DFT results

| Formula | Symmetry | Method | Remark | Energy of mixing from IrCo6 and FeCo6 in the R-3 structure [meV/atom] |
|---|---|---|---|---|
| Co12IrFe | #148 | revTPSS | doubtful: it includes the strain energy of another functional's geometry | -3.478 |